Simulation summary

Within PBEsol, Ba₂IrZnO₆ (barium iridium zinc oxide) (Fm3̄m) (ε_biax = -1% in the (001) plane) (remark: not the ground state) is found to have a total magnetic moment per atom of 0.27 μ_B/atom.
Within r2SCAN+D3(BJ), CsOsF6 (R-3m) (+2.4% shear strain between [1-100] and [11-20]) is found to have a total magnetic moment per atom of 0.38 μ_B/atom.